gaseous GaH2, name: gallium dihydride / binary-encounter-Bethe (BEB) theory on Hartree-Fock orbitals with an ωB97M-V threshold (remark: not checked against measurements) / total electron-impact ionization cross section at 50 eV 4.34 Å² / total electron-impact ionization cross section at 70 eV 4.36 Å² / total electron-impact ionization cross section at 100 eV 4.10 Å² / total electron-impact ionization cross section at 200 eV 3.22 Å² / total electron-impact ionization cross section at 500 eV 2.01 Å² / total electron-impact ionization cross section at 1000 eV 1.29 Å²
gaseous Ru(CO), name: carbonylruthenium / binary-encounter-Bethe (BEB) theory on Hartree-Fock orbitals with an ωB97M-V threshold (remark: not checked against measurements; Hartree-Fock's electronic state may differ from DFT's) / total electron-impact ionization cross section at 50 eV 8.87 Å² / total electron-impact ionization cross section at 70 eV 9.35 Å² / total electron-impact ionization cross section at 100 eV 9.23 Å² / total electron-impact ionization cross section at 200 eV 7.59 Å² / total electron-impact ionization cross section at 500 eV 4.62 Å² / total electron-impact ionization cross section at 1000 eV 2.84 Å²
gaseous Pt(cod), name: (1,5-cyclooctadiene)platinum / binary-encounter-Bethe (BEB) theory on Hartree-Fock orbitals with an ωB97M-V threshold (remark: not checked against measurements; Hartree-Fock's electronic state may differ from DFT's) / total electron-impact ionization cross section at 50 eV 25.7 Å² / total electron-impact ionization cross section at 70 eV 27.0 Å² / total electron-impact ionization cross section at 100 eV 26.2 Å² / total electron-impact ionization cross section at 200 eV 20.8 Å² / total electron-impact ionization cross section at 500 eV 12.2 Å² / total electron-impact ionization cross section at 1000 eV 7.40 Å²
gaseous HfBr(NMe2), name: bromo(dimethylamido)hafnium / binary-encounter-Bethe (BEB) theory on Hartree-Fock orbitals with an ωB97M-V threshold (remark: not checked against measurements; Hartree-Fock's electronic state may differ from DFT's; the spin-orbit correction may lower a closed shell slightly too much) / total electron-impact ionization cross section at 50 eV 16.3 Å² / total electron-impact ionization cross section at 70 eV 16.7 Å² / total electron-impact ionization cross section at 100 eV 15.8 Å² / total electron-impact ionization cross section at 200 eV 12.2 Å² / total electron-impact ionization cross section at 500 eV 7.00 Å² / total electron-impact ionization cross section at 1000 eV 4.21 Å²
gaseous La(NH2)2, name: diamidolanthanum / binary-encounter-Bethe (BEB) theory on Hartree-Fock orbitals with an ωB97M-V threshold (remark: not checked against measurements; Hartree-Fock's electronic state may differ from DFT's) / total electron-impact ionization cross section at 50 eV 11.9 Å² / total electron-impact ionization cross section at 70 eV 12.0 Å² / total electron-impact ionization cross section at 100 eV 11.3 Å² / total electron-impact ionization cross section at 200 eV 8.61 Å² / total electron-impact ionization cross section at 500 eV 4.94 Å² / total electron-impact ionization cross section at 1000 eV 2.97 Å²
gaseous AlH2(NEtMe2), name: (ethyldimethylamine)dihydridoaluminium / binary-encounter-Bethe (BEB) theory on Hartree-Fock orbitals with an ωB97M-V threshold (remark: not checked against measurements) / total electron-impact ionization cross section at 50 eV 16.5 Å² / total electron-impact ionization cross section at 70 eV 17.1 Å² / total electron-impact ionization cross section at 100 eV 16.3 Å² / total electron-impact ionization cross section at 200 eV 12.6 Å² / total electron-impact ionization cross section at 500 eV 7.24 Å² / total electron-impact ionization cross section at 1000 eV 4.36 Å²
gaseous SiMe2(nPr), name: dimethyl(propyl)silicon / binary-encounter-Bethe (BEB) theory on Hartree-Fock orbitals with an ωB97M-V threshold (remark: not checked against measurements) / total electron-impact ionization cross section at 50 eV 16.9 Å² / total electron-impact ionization cross section at 70 eV 17.6 Å² / total electron-impact ionization cross section at 100 eV 16.9 Å² / total electron-impact ionization cross section at 200 eV 13.1 Å² / total electron-impact ionization cross section at 500 eV 7.54 Å² / total electron-impact ionization cross section at 1000 eV 4.53 Å²
gaseous HfCpBr2, name: dibromo(cyclopentadienyl)hafnium / binary-encounter-Bethe (BEB) theory on Hartree-Fock orbitals with an ωB97M-V threshold (remark: not checked against measurements; Hartree-Fock's electronic state may differ from DFT's) / total electron-impact ionization cross section at 50 eV 21.7 Å² / total electron-impact ionization cross section at 70 eV 22.4 Å² / total electron-impact ionization cross section at 100 eV 21.3 Å² / total electron-impact ionization cross section at 200 eV 16.5 Å² / total electron-impact ionization cross section at 500 eV 9.47 Å² / total electron-impact ionization cross section at 1000 eV 5.70 Å²
gaseous Ni(vtms)(CO)2, name: dicarbonyl(vinyltrimethylsilane)nickel / binary-encounter-Bethe (BEB) theory on Hartree-Fock orbitals with an ωB97M-V threshold (remark: not checked against measurements; its ionization threshold is unsure; Hartree-Fock's electronic state may differ from DFT's) / total electron-impact ionization cross section at 50 eV 21.1 Å² / total electron-impact ionization cross section at 70 eV 23.3 Å² / total electron-impact ionization cross section at 100 eV 23.5 Å² / total electron-impact ionization cross section at 200 eV 19.8 Å² / total electron-impact ionization cross section at 500 eV 12.3 Å² / total electron-impact ionization cross section at 1000 eV 7.67 Å²
gaseous W(C6H6)(CO)3, name: (benzene)tricarbonyltungsten / binary-encounter-Bethe (BEB) theory on Hartree-Fock orbitals with an ωB97M-V threshold (remark: not checked against measurements; Hartree-Fock's electronic state may differ from DFT's) / total electron-impact ionization cross section at 50 eV 24.0 Å² / total electron-impact ionization cross section at 70 eV 25.7 Å² / total electron-impact ionization cross section at 100 eV 25.4 Å² / total electron-impact ionization cross section at 200 eV 20.7 Å² / total electron-impact ionization cross section at 500 eV 12.4 Å² / total electron-impact ionization cross section at 1000 eV 7.60 Å²
gaseous Mo(iPrCp)2, name: bis(isopropylcyclopentadienyl)molybdenum / binary-encounter-Bethe (BEB) theory on Hartree-Fock orbitals with an ωB97M-V threshold (remark: not checked against measurements; Hartree-Fock's electronic state may differ from DFT's) / total electron-impact ionization cross section at 50 eV 40.5 Å² / total electron-impact ionization cross section at 70 eV 42.8 Å² / total electron-impact ionization cross section at 100 eV 41.5 Å² / total electron-impact ionization cross section at 200 eV 32.8 Å² / total electron-impact ionization cross section at 500 eV 19.2 Å² / total electron-impact ionization cross section at 1000 eV 11.6 Å²
gaseous Si(NSi2H6), name: (disilylamido)silicon / binary-encounter-Bethe (BEB) theory on Hartree-Fock orbitals with an ωB97M-V threshold (remark: not checked against measurements) / total electron-impact ionization cross section at 50 eV 13.5 Å² / total electron-impact ionization cross section at 70 eV 13.6 Å² / total electron-impact ionization cross section at 100 eV 12.7 Å² / total electron-impact ionization cross section at 200 eV 9.45 Å² / total electron-impact ionization cross section at 500 eV 5.27 Å² / total electron-impact ionization cross section at 1000 eV 3.13 Å²
gaseous ZrMeCl, name: chloro(methyl)zirconium / binary-encounter-Bethe (BEB) theory on Hartree-Fock orbitals with an ωB97M-V threshold (remark: not checked against measurements; its ionization threshold is unsure; Hartree-Fock's electronic state may differ from DFT's; a ground state's spin is unsure) / total electron-impact ionization cross section at 50 eV 11.4 Å² / total electron-impact ionization cross section at 70 eV 11.6 Å² / total electron-impact ionization cross section at 100 eV 11.0 Å² / total electron-impact ionization cross section at 200 eV 8.43 Å² / total electron-impact ionization cross section at 500 eV 4.82 Å² / total electron-impact ionization cross section at 1000 eV 2.90 Å²
gaseous Cu(dmap)2, name: bis(1-dimethylamino-2-propoxo)copper / binary-encounter-Bethe (BEB) theory on Hartree-Fock orbitals with an ωB97M-V threshold (remark: not checked against measurements; its ionization threshold is unsure; Hartree-Fock's electronic state may differ from DFT's) / total electron-impact ionization cross section at 50 eV 31.1 Å² / total electron-impact ionization cross section at 70 eV 34.1 Å² / total electron-impact ionization cross section at 100 eV 34.2 Å² / total electron-impact ionization cross section at 200 eV 28.6 Å² / total electron-impact ionization cross section at 500 eV 17.6 Å² / total electron-impact ionization cross section at 1000 eV 10.9 Å²
gaseous InMe2(NC4H8), name: dimethyl(pyrrolidino)indium / binary-encounter-Bethe (BEB) theory on Hartree-Fock orbitals with an ωB97M-V threshold (remark: not checked against measurements) / total electron-impact ionization cross section at 50 eV 21.2 Å² / total electron-impact ionization cross section at 70 eV 22.6 Å² / total electron-impact ionization cross section at 100 eV 22.0 Å² / total electron-impact ionization cross section at 200 eV 17.7 Å² / total electron-impact ionization cross section at 500 eV 10.5 Å² / total electron-impact ionization cross section at 1000 eV 6.41 Å²
gaseous Ta(SH), name: (sulfanyl)tantalum / binary-encounter-Bethe (BEB) theory on Hartree-Fock orbitals with an ωB97M-V threshold (remark: not checked against measurements; Hartree-Fock's electronic state may differ from DFT's; a ground state's spin is unsure) / total electron-impact ionization cross section at 50 eV 9.97 Å² / total electron-impact ionization cross section at 70 eV 9.84 Å² / total electron-impact ionization cross section at 100 eV 9.09 Å² / total electron-impact ionization cross section at 200 eV 6.76 Å² / total electron-impact ionization cross section at 500 eV 3.80 Å² / total electron-impact ionization cross section at 1000 eV 2.27 Å²
gaseous Mo(C2H4)(CO)3, name: tricarbonyl(ethylene)molybdenum / binary-encounter-Bethe (BEB) theory on Hartree-Fock orbitals with an ωB97M-V threshold (remark: not checked against measurements; Hartree-Fock's electronic state may differ from DFT's) / total electron-impact ionization cross section at 50 eV 17.0 Å² / total electron-impact ionization cross section at 70 eV 18.4 Å² / total electron-impact ionization cross section at 100 eV 18.3 Å² / total electron-impact ionization cross section at 200 eV 15.1 Å² / total electron-impact ionization cross section at 500 eV 9.17 Å² / total electron-impact ionization cross section at 1000 eV 5.63 Å²
gaseous Mo(NtBu)Br, name: bromo(tert-butylimido)molybdenum / binary-encounter-Bethe (BEB) theory on Hartree-Fock orbitals with an ωB97M-V threshold (remark: not checked against measurements; Hartree-Fock's electronic state may differ from DFT's) / total electron-impact ionization cross section at 50 eV 19.6 Å² / total electron-impact ionization cross section at 70 eV 20.6 Å² / total electron-impact ionization cross section at 100 eV 20.0 Å² / total electron-impact ionization cross section at 200 eV 15.8 Å² / total electron-impact ionization cross section at 500 eV 9.21 Å² / total electron-impact ionization cross section at 1000 eV 5.58 Å²
gaseous MnCp, name: (cyclopentadienyl)manganese / binary-encounter-Bethe (BEB) theory on Hartree-Fock orbitals with an ωB97M-V threshold (remark: not checked against measurements; Hartree-Fock's electronic state may differ from DFT's) / total electron-impact ionization cross section at 50 eV 13.9 Å² / total electron-impact ionization cross section at 70 eV 14.4 Å² / total electron-impact ionization cross section at 100 eV 13.9 Å² / total electron-impact ionization cross section at 200 eV 11.1 Å² / total electron-impact ionization cross section at 500 eV 6.63 Å² / total electron-impact ionization cross section at 1000 eV 4.07 Å²
gaseous Rh(acac)3, name: tris(acetylacetonato)rhodium / binary-encounter-Bethe (BEB) theory on Hartree-Fock orbitals with an ωB97M-V threshold (remark: not checked against measurements; Hartree-Fock's electronic state may differ from DFT's) / total electron-impact ionization cross section at 50 eV 42.1 Å² / total electron-impact ionization cross section at 70 eV 45.9 Å² / total electron-impact ionization cross section at 100 eV 45.9 Å² / total electron-impact ionization cross section at 200 eV 37.9 Å² / total electron-impact ionization cross section at 500 eV 23.0 Å² / total electron-impact ionization cross section at 1000 eV 14.1 Å²
gaseous BMe(NH2), name: amido(methyl)boron / binary-encounter-Bethe (BEB) theory on Hartree-Fock orbitals with an ωB97M-V threshold (remark: not checked against measurements) / total electron-impact ionization cross section at 50 eV 7.26 Å² / total electron-impact ionization cross section at 70 eV 7.63 Å² / total electron-impact ionization cross section at 100 eV 7.37 Å² / total electron-impact ionization cross section at 200 eV 5.79 Å² / total electron-impact ionization cross section at 500 eV 3.37 Å² / total electron-impact ionization cross section at 1000 eV 2.04 Å²
gaseous TaI, name: tantalum monoiodide / binary-encounter-Bethe (BEB) theory on Hartree-Fock orbitals with an ωB97M-V threshold (remark: not checked against measurements; Hartree-Fock's electronic state may differ from DFT's; a ground state's spin is unsure) / total electron-impact ionization cross section at 50 eV 11.8 Å² / total electron-impact ionization cross section at 70 eV 11.5 Å² / total electron-impact ionization cross section at 100 eV 10.5 Å² / total electron-impact ionization cross section at 200 eV 7.64 Å² / total electron-impact ionization cross section at 500 eV 4.23 Å² / total electron-impact ionization cross section at 1000 eV 2.51 Å²
gaseous V(OMe)4, name: tetramethoxovanadium / binary-encounter-Bethe (BEB) theory on Hartree-Fock orbitals with an ωB97M-V threshold (remark: not checked against measurements; Hartree-Fock's electronic state may differ from DFT's) / total electron-impact ionization cross section at 50 eV 18.0 Å² / total electron-impact ionization cross section at 70 eV 19.9 Å² / total electron-impact ionization cross section at 100 eV 20.1 Å² / total electron-impact ionization cross section at 200 eV 16.9 Å² / total electron-impact ionization cross section at 500 eV 10.4 Å² / total electron-impact ionization cross section at 1000 eV 6.39 Å²
gaseous Ru(OMe), name: methoxoruthenium / binary-encounter-Bethe (BEB) theory on Hartree-Fock orbitals with an ωB97M-V threshold (remark: not checked against measurements; Hartree-Fock's electronic state may differ from DFT's) / total electron-impact ionization cross section at 50 eV 10.4 Å² / total electron-impact ionization cross section at 70 eV 11.0 Å² / total electron-impact ionization cross section at 100 eV 10.8 Å² / total electron-impact ionization cross section at 200 eV 8.87 Å² / total electron-impact ionization cross section at 500 eV 5.36 Å² / total electron-impact ionization cross section at 1000 eV 3.29 Å²